Calculated properties

Q: What does HSE12s give for CoNi5Si3 [I-4m2] (constrained to the CoPt5Si3 lattice)?
A: The calculated band-gap energy is 0.00 eV.

Q: What does rVV10 give for CrPd2Ag [P4/mmm] (under an applied pressure of 4 GPa)?
A: The net spin moment is 0.86 μB/atom.

Task: estimate the r²SCAN result for Mn2FeAs [F-43m] (+1% strain along [111], no Poisson relaxation) (remark: doubtful).
Answer: electronic DOS in a window of about ±0.2 eV centered on the Fermi energy 0.425 states/eV per atom, mean Fermi speed 2.783 10⁵ m/s, degree of spin polarisation around EF 95.54 % and maximum local spin moment 3.037 Bohr magnetons

Q: What does HSE give for Co2Cu5Ni5 [C2/m] (+1.5% biaxial (001) strain at constant perpendicular cell length)?
A: The degree of spin polarisation around EF is -18.27 % and the maximum local spin moment is 2.246 Bohr magnetons.

Q: What does HISS give for Ti6C [P-31m]?
A: The electronic DOS in a window of about ±0.2 eV centered on the Fermi energy is 0.245 states/eV per atom, the Hill-averaged shear modulus GH is 105.2 GPa, the modulus of elasticity (Hill average) is 257.1 GPa, the elastic tensor component C11 is 296.4 GPa, the elastic tensor component C12 is 89.55 GPa and the elastic tensor component C13 is 72.03 GPa.

Q: What does GGA-PBEsol give for HfGeO4 [I41/a]?
A: The calculated band-gap energy is 4.22 eV.

Q: What does LDA give for MgGeIn2O5 [P3m1]?
A: The calculated minimum direct band gap is 1.267 eV.

Q: What does SevenNet-l3i5 (machine-learned potential) give for Bi2Si3O9 [P6_3/m] (+1.5% (10-10) biaxial strain)?
A: The average volume per atom is 14.8 Å³ per atom.

Task: estimate the HSE06+D3 result for C22H10Cl4N2 [P-1] (at 3 GPa).
Answer: longest C–neighbour distance in the first coordination sphere 1.428 Å and volumetric strain -15.99 %

Task: estimate the GGA-PBEsol result for La2Pt3Hg3 [Amm2].
Answer: electronic DOS in a window of about ±0.2 eV centered on the Fermi energy 0.535 states/eV per atom

Task: estimate the GLLB-SC result for tungsten(VI) oxide (WO3) [Pm-3m] (under an applied pressure of 10 GPa).
Answer: calculated minimum direct band gap 3.196 eV
Experiment gives WO3 (P21/c) at ambient pressure a smallest direct gap of 3.5 eV (direct optical gap, photoelectrochemical).

Task: estimate the rVV10 result for tantala (Ta2O5) [P-1] (constrained to the V2O5 lattice) (remark: doubtful).
Answer: hole effective mass (harmonic mean over directions) 1.784 m_0

Task: estimate the GGA-PBEsol result for TaNb2Si6 [I212121] (I212121 order with 67% unlike pairs).
Answer: formation energy from the elements -0.64 eV per atom

Q: What does GGA-PBEsol give for TiWCSi [R3m]?
A: The electronic DOS in a window of about ±0.2 eV centered on the Fermi energy is 0.747 states/eV per atom and the mean Fermi speed is 3.918 10⁵ m/s.

Q: What does RS-DDH give for C28H22O2S4 [P2_1/c]?
A: The calculated minimum direct band gap is 2.198 eV.

Q: What does MACE-MPA-0 (machine-learned potential) give for K2PdNiH6 [P-3m1]?
A: The formation energy from the elements is -0.27 eV per atom.